Crystal & Symmetry & System & Functional & Remark & Result \\
\hline
Pb4SnSeTe4 (11-20) surface & R-3m, rhombohedral & 6.7 Å thick film & DFT (r2SCAN) & - & surface energy 0.5 J/m2 \\
Ni7Li3Cu2 & Pmm2 & - & MACE-MPA-0 (machine-learned potential) & - & shear modulus (Hill average) 50.81 GPa; Young's modulus (Hill average) 132.2 GPa; highest zone-centre vibration of the computed cell 459.5 cm⁻¹; energy of mixing from Ni7Cu5 and Ni7Li5 in the Pmm2 structure -20.54 meV/atom; Poisson's ratio (Hill average) 0.301; longitudinal speed of sound in a polycrystal 5.133 km/s \\
Ca2LaSe3 & P-3m1 & Br substituting for Se (next to 3 Ca and 3 La), 1 in 12 & DFT (r2SCAN) & - & substitution energy 1.2 eV \\
ordered Ba0.25Sr0.75Se0.25Te0.75 & Amm2, orthorhombic & - & hybrid DFT (HSE06) & - & calculated band gap 2.5 eV \\
PtPd5P & P4/mmm, tetragonal & - & DFT (r2SCAN) & - & lattice constant a 3.901 Å; lattice constant c 6.931 Å; density 11.94 g/cm³; mean distance to the nearest neighbour 2.502 Å; mean distance from P to its 8 nearest neighbours 2.400 Å \\
Ca3TaN3 (001) surface & Cmcm, orthorhombic & 5.1 Å thick film & hybrid DFT (HSE06) & - & ionization energy 3.4 eV \\
Ba2P (001) surface & Fd-3m, cubic & 16.4 Å thick film & PET-OMAD-S (machine-learned potential) & - & surface energy 0.2 J/m2 \\
V4W5 & I4/mmm & - & DFT (LDA) & - & density of states within about 0.4 eV of the Fermi level 0.809 states/eV per atom \\
BaIrSbO6 & P312 & neutral Sb interstitial, 27-atom cell, from the pure elements & BLYP & doubtful: it includes the strain energy of another functional's geometry & defect formation energy 0.7 eV \\
Cs5CuSb2 & R-3m, rhombohedral & - & MACE-MPA-0+D3(BJ) (machine-learned potential) & - & lowest optical phonon at the zone centre (negative if imaginary) 26.02 cm⁻¹ \\
KLi2As & Pmmn, orthorhombic & manganese incorporated on the lithium sublattice, 1 in every 32 substituted & r²SCAN+rVV10 & doubtful: it includes the strain energy of another functional's geometry & substitution energy 1.5 eV \\
SiGe & P-6m2 & As substituting for Ge (site 1 of 3), 1 in 24 & LAK & doubtful: the moment doesn't fit the electron count, so bands are partly filled on this k-mesh & net spin moment of the cell 0.556 μB; largest spin moment on one atom 0.025 μB \\